CdNa2Pb (F-43m, no. 216), neutral Cd-on-Pb antisite defect, 32-atom cell, from the pure elements; PBE; defect formation enthalpy ΔHf: 0.07 eV
W3MoS6Se2 (P3m1), neutral W vacancy (site 2 of 3), 36-atom cell, from the pure elements; PBE (remark: doubtful: it includes the strain energy of another functional's geometry); defect formation enthalpy ΔHf: 4.76 eV